| Compound | System | Theory | Remark | Result |
|---|---|---|---|---|
| (101) surface of α-cristobalite SiO$_2$ with a single-silanol density of 4.9 nm⁻² | etch step (*O)SiCl3 + HF(g) → *OH + SiCl3F(g) (HF breaking the last Si-O back bond; once the site has reacted with 2 HCl), 1.63 nm² supercell | HSE06-D3(BJ)//r2SCAN+rVV10 with a CCSD(T) cluster correction | not checked against measurements | adsorption energy before reaction (negative if bound) -0.58 eV; reaction energy (from the separated reactants to the separated products) 0.11 eV; reaction energy (from the separated reactants to the adsorbed products, before desorption) -0.21 eV; desorption energy of the gaseous product 0.32 eV |
| 2×1-reconstructed Si(100) surface with each dimer atom capped by a single hydrogen atom | reaction Si-H* + AlH3(NMe3) → Si-AlH2(NMe3)* + H2 (ligand exchange on a hydrogen-ended surface), 1.18 nm² surface cell | rev-vdW-DF2//r2SCAN+rVV10 | not checked against measurements | adsorption energy before reaction (negative if bound) -0.45 eV; reaction energy (from the separated reactants to the separated products) -0.65 eV; reaction energy (from the separated reactants to the adsorbed products, before desorption) -0.55 eV |